compound, space group, case, method, remark, CBM depth below vacuum [eV]
Y3InO6, R-3, "(21-34) surface, ending in Y2O2 over O, from the bulk band edges", DFT (r2SCAN), -, 1.30
(100)-oriented Ag₂GeSeS₂ surface, Cmc2₁, "Ag termination above S, from the bulk band edges", DFT (r2SCAN), -, 4.81
AgCuCdSiS4, I-4, "(103) surface, ending in S over Si, from the bulk band edges", hybrid DFT (HSE06), -, 4.11
Rb₂CrO₄ (dirubidium chromate), Pnma, "(001) facet, Rb termination above 2 O, from the bulk band edges", hybrid DFT (HSE06), -, 1.77
CrO2F2, P21/c, "(001) surface, ending in F over O, from the bulk band edges", hybrid DFT (HSE06), -, 6.03
(001)-oriented Na₄Fe₂O₅ surface, P2₁/c, "2 Na termination above 2 O, from the bulk band edges", hybrid DFT (HSE06), -, 0.92
Li7Nb8O24, P1, "(001) surface, ending in LiO over O, from the bulk band edges", hybrid DFT (HSE06), -, 5.02
Sc₂(SO₄)₃ (scandium sulphate), R3̄c, "(101̄4) facet, ScO₂ termination above O, from the bulk band edges", hybrid DFT (HSE06), -, 1.94
(102)-oriented LiPrO₂ surface, P2₁/c, "PrO termination above O, from the bulk band edges", DFT (r2SCAN), 4f levels left out, 0.44
half-Heusler TiNiSn, F-43m, "(100) surface, ending in Ni over TiSn, from the bulk band edges", DFT (r2SCAN), -, 3.87
BaGa₂O₄ (barium gallate), Cmc2₁, "(110) facet, GaO₂ termination above Ba, from the bulk band edges", DFT (r2SCAN), -, 3.31
Ca2CrTaO6, P21/c, "(001) surface, ending in 2 O over CrTa, from the bulk band edges", r2SCAN+U, -, 2.66
(110)-oriented BaCuF₄ surface, Cmc2₁, "F termination above Ba, from the bulk band edges", hybrid DFT (HSE06), -, 2.11
(100)-oriented FeSnF₄ surface, P1̄, "F termination above Fe, from the bulk band edges", hybrid DFT (HSE06), -, 2.51
MgZr2O5, Cmcm, "(001) surface, ending in MgO over O, from the bulk band edges", DFT (r2SCAN), -, 1.12
(101̄0)-oriented La₆Ti₃S₁₄ surface, P3, "S termination above S, La, TiS and LaS, from the bulk band edges", hybrid DFT (HSE06), -, 3.63